Task: estimate the DFT (LDA) result for Zr2RhNiCu2Al2 (P-4m2).
Answer: density of states within about 0.2 eV of the Fermi level 0.612 states/eV per atom